| formula | symmetry | case | theory | result | observed |
|---|---|---|---|---|---|
| monoclinic Ag3 Cl6 Sb1 | C2/m | - | DFT-r2SCAN | density 4.20 g/cm³; signed distance to the hull of all other phases (positive above) 23 meV atom⁻¹; energy of cohesion 2.67 eV/atom | - |
| PbBiCuFe2S6 | Cm | - | DFT-r2SCAN | density 5.46 g/cm³; signed distance to the hull of all other phases (positive above) 38 meV atom⁻¹; energy of cohesion 3.78 eV/atom | - |
| tetragonal LiScSe2 (lithium scandium selenide) | P42/mmc | - | r2SCAN+D4 | density 4.26 g/cm³; signed distance to the hull of all other phases (positive above) 32 meV atom⁻¹ | - |
| orthorhombic PdSe2 | Pbca | - | optB88-vdW | density 6.59 g/cm³; N(E_F) 0.15 per eV per atom | density = 6.77 g/cm³ (distorted pyrite-type orthorhombic) |
| triclinic ZrCl2 (zirconium chloride) | P-1 | - | r2SCAN+rVV10 | density 3.80 g/cm³; signed distance to the hull of all other phases (positive above) 77 meV atom⁻¹; energy of cohesion 4.83 eV/atom | - |
| tetragonal B2 Ba1 C2 | P4/mbm | - | DFT-r2SCAN | density 4.57 g/cm³; signed distance to the hull of all other phases (positive above) 10 meV atom⁻¹; N(E_F) 0.042 per eV per atom | - |
| rhombohedral TlBiO2 (thallium bismuth oxide) | R-3m | - | r2SCAN+rVV10 | density 10.31 g/cm³; signed distance to the hull of all other phases (positive above) 154 meV atom⁻¹; energy of cohesion 3.61 eV/atom | - |
| CsCu4Se4 | I4/m | - | DFT-r2SCAN | density 5.78 g/cm³; signed distance to the hull of all other phases (positive above) 60 meV atom⁻¹; energy of cohesion 3.34 eV/atom; N(E_F) 0.67 per eV per atom | - |
| trigonal I2 La2 Te1 | P-3m1 | - | r2SCAN+rVV10 | density 5.66 g/cm³; signed distance to the hull of all other phases (positive above) -3 meV atom⁻¹; energy of cohesion 4.51 eV/atom; N(E_F) 0.54 per eV per atom | - |
| monoclinic Co2Ga2O5 (cobalt gallium oxide) | C2/m | - | r2SCAN+U | density 6.04 g/cm³; signed distance to the hull of all other phases (positive above) 40 meV atom⁻¹ | - |
| orthorhombic Li4BeN2 (lithium beryllium nitride) | Immm | - | DFT-r2SCAN | density 1.34 g/cm³; energy of cohesion 3.46 eV/atom | - |
| Hf3Ni2CuGa3 | P-62m | - | DFT-r2SCAN | density 11.10 g/cm³; signed distance to the hull of all other phases (positive above) 22 meV atom⁻¹; energy of cohesion 5.11 eV/atom; N(E_F) 0.29 per eV per atom | - |
| Sb3AsO6 | R-3m | - | r2SCAN+D4 | density 5.23 g/cm³; signed distance to the hull of all other phases (positive above) 9 meV atom⁻¹ | - |
| cubic Ac2PdGe (actinium palladium germanide) | Fm-3m | - | DFT-r2SCAN | density 9.16 g/cm³; signed distance to the hull of all other phases (positive above) 139 meV atom⁻¹; energy of cohesion 4.49 eV/atom; N(E_F) 0.201 per eV per atom | - |
| tetragonal Ta3Ga2 intermetallic | P4/mbm | - | DFT-r2SCAN | density 13.80 g/cm³; signed distance to the hull of all other phases (positive above) -41 meV atom⁻¹; energy of cohesion 6.27 eV/atom; N(E_F) 0.29 per eV per atom | - |
| monoclinic Fe1 O7 P2 | P21 | - | r2SCAN+U | density 2.81 g/cm³ | - |
| hexagonal NiMnO3 (nickel manganese oxide) | P6322 | - | DFT-r2SCAN | density 5.51 g/cm³; signed distance to the hull of all other phases (positive above) 149 meV atom⁻¹; energy of cohesion 4.88 eV/atom | - |
| tetragonal Hf4Os3Ir2Sb4 (hafnium osmium iridium antimonide) | P-42m | no spin | DFT-PBE | density 13.75 g/cm³; energy of cohesion 6.34 eV/atom | - |
| cubic Rb2AgYCl6 (rubidium silver yttrium chloride) | Fm-3m | - | r2SCAN+rVV10 | density 3.28 g/cm³; signed distance to the hull of all other phases (positive above) 28 meV atom⁻¹; energy of cohesion 3.87 eV/atom | - |
| triclinic Ni4BeAl2Si (nickel beryllium aluminum silicide) | P1 | no spin | DFT-r2SCAN | density 6.15 g/cm³; energy of cohesion 4.84 eV/atom; N(E_F) 0.246 per eV per atom | - |
| tetragonal MgPd3HgIn intermetallic | P4/nmm | - | DFT-r2SCAN | density 10.81 g/cm³; signed distance to the hull of all other phases (positive above) 10 meV atom⁻¹; energy of cohesion 3.36 eV/atom; N(E_F) 0.37 per eV per atom | - |
| orthorhombic Ti4Mo2HgSb (titanium molybdenum mercury antimonide) | Pmmm | - | DFT-r2SCAN | density 8.61 g/cm³; energy of cohesion 4.27 eV/atom; N(E_F) 1.04 per eV per atom | - |
| monoclinic Np2Mo3Si4 (neptunium molybdenum silicide) | P21/c | - | DFT-r2SCAN | density 9.49 g/cm³; signed distance to the hull of all other phases (positive above) -66 meV atom⁻¹; energy of cohesion 5.48 eV/atom; N(E_F) 0.55 per eV per atom | - |
| rhombohedral Al1 O3 Sb1 | R-3 | - | rev-vdW-DF2 | density 4.57 g/cm³; signed distance to the hull of all other phases (positive above) 12 meV atom⁻¹ | - |